Simulation summary

At the r²SCAN level, BaNd2PtO5 (space group P4/mbm) shows a highest phonon frequency ω_max of 717 1/cm, a phonon band centre of 268 1/cm, a ΘD from the first moment of the phonon DOS of 515 K, a largest phonon band gap of 127 1/cm, a zero-point energy correction of 49.9 meV per atom and a heat capacity per unit mass at constant volume and 298 K of 0.270 kJ/(kg K).
At the r²SCAN level, YBO3 (space group R-3c) shows a highest phonon frequency ω_max of 1370 1/cm, a highest zone-center longitudinal optical phonon frequency of 1370 1/cm, a phonon band centre of 503 1/cm, a ΘD from the first moment of the phonon DOS of 964 K, a largest phonon band gap of 278 1/cm and a zero-point energy correction of 93.5 meV per atom.
According to r²SCAN, monoclinic Li5TcO6 (space group C2/m, monoclinic) has a highest phonon frequency ω_max of 778 1/cm, a highest zone-center longitudinal optical phonon frequency of 777 1/cm, a phonon band centre of 393 1/cm, a ΘD from the first moment of the phonon DOS of 753 K, a largest phonon band gap of 0 1/cm and a zero-point energy correction of 73.0 meV per atom.
According to r2SCAN+rVV10, rhombohedral ordered BaSe0.75S0.25 (space group R-3m, rhombohedral) has a highest phonon frequency ω_max of 234 1/cm, a highest zone-center longitudinal optical phonon frequency of 234 1/cm, a phonon band centre of 107 1/cm, a ΘD from the first moment of the phonon DOS of 205 K, a largest phonon band gap of 0 1/cm and a zero-point energy correction of 19.9 meV per atom.
According to r2SCAN+rVV10, monoclinic C4H12O3P2 (space group C2/c, monoclinic) has a highest phonon frequency ω_max of 3162 1/cm, a phonon band centre of 1163 1/cm, a ΘD from the first moment of the phonon DOS of 2231 K, a largest phonon band gap of 1540 1/cm, a zero-point energy correction of 216.3 meV per atom and a heat capacity per unit mass at constant volume and 298 K of 1.25 kJ/(kg K).
At the r2SCAN+rVV10 level, trigonal ordered Cd0.5Zn0.5Se (space group P3m1, trigonal) shows a highest phonon frequency ω_max of 240 1/cm, a highest zone-center longitudinal optical phonon frequency of 240 1/cm, a phonon band centre of 137 1/cm, a ΘD from the first moment of the phonon DOS of 264 K, a largest phonon band gap of 9 1/cm and a zero-point energy correction of 25.6 meV per atom.
According to r²SCAN, lanthanum zirconate pyrochlore has a highest phonon frequency ω_max of 747 1/cm, a phonon band centre of 310 1/cm, a ΘD from the first moment of the phonon DOS of 594 K, a largest phonon band gap of 96 1/cm, a zero-point energy correction of 57.6 meV per atom and a heat capacity per unit mass at constant volume and 298 K of 0.389 kJ/(kg K).
According to r²SCAN, hexagonal Ba3HoRu2O9 (space group P6_3/mmc, hexagonal) has a highest phonon frequency ω_max of 797 1/cm, a phonon band centre of 294 1/cm, a ΘD from the first moment of the phonon DOS of 564 K, a largest phonon band gap of 56 1/cm, a zero-point energy correction of 54.7 meV per atom and a heat capacity per unit mass at constant volume and 298 K of 0.332 kJ/(kg K).
According to r²SCAN, trigonal SrCuTeO6 (space group P312, trigonal) has a highest phonon frequency ω_max of 709 1/cm, a highest zone-center longitudinal optical phonon frequency of 707 1/cm, a phonon band centre of 365 1/cm, a ΘD from the first moment of the phonon DOS of 700 K, a largest phonon band gap of 63 1/cm and a zero-point energy correction of 67.9 meV per atom.
According to r²SCAN, rhombohedral Zr3Pd4 (space group R-3, rhombohedral) has a highest phonon frequency ω_max of 198 1/cm.
According to r²SCAN, tetragonal Ba5Dy8Zn4O21 (space group I4/m, tetragonal) has a highest phonon frequency ω_max of 610 1/cm, a highest zone-center longitudinal optical phonon frequency of 602 1/cm, a phonon band centre of 270 1/cm, a ΘD from the first moment of the phonon DOS of 519 K, a largest phonon band gap of 0 1/cm and a zero-point energy correction of 50.3 meV per atom.
At the r2SCAN+rVV10 level, monoclinic ZrS3 (zirconium trisulfide) (space group P2_1/m, monoclinic) shows a highest phonon frequency ω_max of 544 1/cm, a phonon band centre of 240 1/cm, a ΘD from the first moment of the phonon DOS of 461 K, a largest phonon band gap of 166 1/cm, a zero-point energy correction of 44.7 meV per atom and a heat capacity per unit mass at constant volume and 298 K of 0.469 kJ/(kg K).
At the r²SCAN level, X2-scandium oxyorthosilicate shows a highest phonon frequency ω_max of 1051 1/cm, a highest zone-center longitudinal optical phonon frequency of 1051 1/cm, a phonon band centre of 442 1/cm, a ΘD from the first moment of the phonon DOS of 848 K, a largest phonon band gap of 138 1/cm and a zero-point energy correction of 82.2 meV per atom.
At the r²SCAN level, orthorhombic Ca2Rh5B4 (space group Fmmm, orthorhombic) shows a highest phonon frequency ω_max of 724 1/cm, a phonon band centre of 288 1/cm, a ΘD from the first moment of the phonon DOS of 552 K, a largest phonon band gap of 55 1/cm, a zero-point energy correction of 53.5 meV per atom and a heat capacity per unit mass at constant volume and 298 K of 0.357 kJ/(kg K).
At the r²SCAN level, orthorhombic Cu(PF6)F (space group Imma, orthorhombic) shows a highest phonon frequency ω_max of 985 1/cm, a highest zone-center longitudinal optical phonon frequency of 985 1/cm, a phonon band centre of 384 1/cm, a ΘD from the first moment of the phonon DOS of 737 K, a largest phonon band gap of 63 1/cm and a zero-point energy correction of 71.5 meV per atom.
According to r2SCAN+U+rVV10, monoclinic Co(BF4)2 (cobalt tetrafluoroborate) (space group C2/c, monoclinic) has a highest phonon frequency ω_max of 1338 1/cm, a highest zone-center longitudinal optical phonon frequency of 1338 1/cm, a phonon band centre of 452 1/cm, a ΘD from the first moment of the phonon DOS of 866 K, a largest phonon band gap of 166 1/cm and a zero-point energy correction of 84.0 meV per atom.
According to r²SCAN, tetragonal EuNi2As2 (space group I4/mmm, tetragonal) has a highest phonon frequency ω_max of 239 1/cm, a phonon band centre of 146 1/cm, a ΘD from the first moment of the phonon DOS of 280 K, a largest phonon band gap of 0 1/cm, a zero-point energy correction of 27.2 meV per atom and a heat capacity per unit mass at constant volume and 298 K of 0.283 kJ/(kg K).
At the r2SCAN+rVV10 level, tetragonal Sr4BiPO (space group I4mm, tetragonal) shows a highest phonon frequency ω_max of 423 1/cm, a highest zone-center longitudinal optical phonon frequency of 366 1/cm, a phonon band centre of 147 1/cm, a ΘD from the first moment of the phonon DOS of 282 K, a largest phonon band gap of 36 1/cm and a zero-point energy correction of 27.4 meV per atom.
At the r²SCAN level, rhombohedral BaCuF6 (space group R-3m, rhombohedral) (remark: has imaginary modes; may be too low, without LO-TO splitting) shows a highest phonon frequency ω_max of 597 1/cm.
According to r2SCAN+U, monoclinic CsUCl4 (space group C2/c, monoclinic) has a highest phonon frequency ω_max of 255 1/cm, a phonon band centre of 125 1/cm, a ΘD from the first moment of the phonon DOS of 240 K, a largest phonon band gap of 13 1/cm, a zero-point energy correction of 23.2 meV per atom and a heat capacity per unit mass at constant volume and 298 K of 0.281 kJ/(kg K).
According to r²SCAN, MgAs2O4 (space group P42/mbc) has a highest phonon frequency ω_max of 853 1/cm, a phonon band centre of 368 1/cm, a ΘD from the first moment of the phonon DOS of 706 K, a largest phonon band gap of 56 1/cm, a zero-point energy correction of 68.4 meV per atom and a heat capacity per unit mass at constant volume and 298 K of 0.553 kJ/(kg K).
According to r²SCAN, NaAuF4 (space group I4/mcm) has a highest phonon frequency ω_max of 631 1/cm, a highest zone-center longitudinal optical phonon frequency of 626 1/cm, a phonon band centre of 258 1/cm, a ΘD from the first moment of the phonon DOS of 495 K, a largest phonon band gap of 246 1/cm and a zero-point energy correction of 48.0 meV per atom.
According to r2SCAN+rVV10, Tl4HgI6 (space group P4/mnc) has a highest phonon frequency ω_max of 178 1/cm, a highest zone-center longitudinal optical phonon frequency of 177 1/cm, a phonon band centre of 55 1/cm, a ΘD from the first moment of the phonon DOS of 105 K, a largest phonon band gap of 52 1/cm and a zero-point energy correction of 10.2 meV per atom.
At the r²SCAN level, tetragonal Na5Ho4Si4O16F (space group I-4, tetragonal) shows a highest phonon frequency ω_max of 1043 1/cm, a highest zone-center longitudinal optical phonon frequency of 1040 1/cm, a phonon band centre of 390 1/cm, a ΘD from the first moment of the phonon DOS of 748 K, a largest phonon band gap of 285 1/cm and a zero-point energy correction of 72.5 meV per atom.